- CO adsorbed on amorphous SiO2 with 4.1 F per nm², intact molecule, surface coverage 0.69 nm^-2: rev-vdW-DF2//r2SCAN+rVV10 (remark: not checked against measurements; one small patch, and a learned potential made the glass; the surface is metastable, as it has a lower form) binding energy to the surface (negative if bound) -0.18 eV